- B- and P-doped silica glass with B:P:Si = 3:2:14 (simulated as Si28B6P4O75), reaction P-O + HCl → P-Cl + H-O of one molecule with one P-O bond, bond length 1.57 Å, one bond selected for a low transition-state energy, attacked P (CN: 4 O), leaving O (CN: 1 P, 1 Si) at 151° to the P–O bond, molecule beside the bond, not yet reacted: r2SCAN+rVV10 (remark: the glass is a bond-switching model) Bader charge of the attacked P 3.80 e, Bader charge of the leaving O -1.59 e, Bader charge of the molecule's Cl -0.47 e, Bader charge of the transferred H 0.44 e